r2SCAN+rVV10 predicts that the reaction GeH4(g) → GeH3* + H* (dissociative adsorption) at the two atoms of one dimer (bare Si and bare Si) on otherwise Cl-saturated Si(001)(2×1) (2.36 nm² simulation cell) (remark: not checked against measurements) has an adsorption energy before reaction (negative if bound) of -0.60 eV and a reaction energy (from the separated reactants to the product) of -2.55 eV.
ωB97M-V//r2SCAN+rVV10 predicts that the ligand transfer F* + AlCl3 → Cl* + AlFCl2, which hands Cl to a top Si atom (originally bonded to 3 O and 1 F) on low-cristobalite SiO2(101) with 4.9 F per nm² (in-plane supercell area: 1.63 nm2) (remark: not checked against measurements) has an adsorption energy before reaction (negative if bound) of -0.71 eV, a reaction energy (from the separated reactants to the separated products) of 0.28 eV, a reaction energy (from the separated reactants to the adsorbed products, before desorption) of -0.52 eV and a desorption energy of the gaseous product of 0.80 eV.